First-principles data

Compound & Space group & System & Functional & Remark & Result \\
\hline
Ga$_{3}$AlSe$_{2}$S$_{2}$ & P3m1 & +2.4% uniaxial strain along [1-100] & r2SCAN+D3(BJ) & - & harmonic mean of the directional hole effective masses 0.443 m_e; ΔE vs. the undeformed cell 3.999 meV atom⁻¹; σ$_{uniaxial}$ (tensile > 0) 2.398 GPa \\
C$_{18}$H$_{16}$N$_{2}$O$_{4}$ & P-1 & - & r2SCAN+D3(BJ) & doubtful & harmonic mean of the directional hole effective masses 4.290 m_e \\
RbCoO$_{2}$ & P6$_{3}$/mmc & - & LDA (VWN) & - & harmonic mean of the directional hole effective masses 5.526 m_e \\
Hf$_{3}$SnS$_{5}$Se$_{3}$ & P3m1 & - & DFT-LDA & - & harmonic mean of the directional hole effective masses 0.545 m_e \\
C10H10O4S2 & P-1 & at 2 GPa & rVV10 & - & harmonic mean of the directional hole effective masses 1.297 m_e \\
krypton & Fm-3m & at 6 GPa & MS1 & doubtful & harmonic mean of the directional hole effective masses 1.125 m_e \\
Hg3Be2S5 & R3m & -3% uniaxial strain along [0001], other dimensions held & DFT (r2SCAN) & - & harmonic mean of the directional hole effective masses 0.321 m_e; ΔE vs. the undeformed cell 10.09 meV atom⁻¹; σ$_{uniaxial}$ (tensile > 0) -5.135 GPa \\
Sc$_{3}$InAlN$_{5}$ & R3m & +1.5% biaxial strain in the (10-10) plane, other dimensions held & DFT (PBEsol) & - & harmonic mean of the directional hole effective masses 0.560 m_e; ΔE vs. the undeformed cell 7.354 meV atom⁻¹; average in-plane stress (tensile positive) 7.256 GPa \\